DFT results

With r2SCAN, we obtain for Y2FeGa6 (Fm-3m) an elastic constant C11 of 185 GPa, an elastic constant C12 of 37.5 GPa and an elastic constant C44 of 17.7 GPa. With r2SCAN+rVV10, we obtain for triclinic C30H22Br8Cd2N4O12 (#2) an elastic constant C45 of -1.1 GPa, an elastic constant C46 of -1.9 GPa and an elastic constant C56 of 1.3 GPa. With r2SCAN, we obtain for cubic CrCoRuGe (#216) an elastic constant C11 of 262 GPa, an elastic constant C12 of 207 GPa and an elastic constant C44 of 131 GPa. Calculations on rhombohedral HfZr3C3N (#160) with r2SCAN yield an elastic constant C11 of 491 GPa, an elastic constant C12 of 117 GPa, an elastic constant C13 of 120 GPa, an elastic constant C33 of 479 GPa, an elastic constant C44 of 188 GPa and an elastic constant C14 of -2.9 GPa.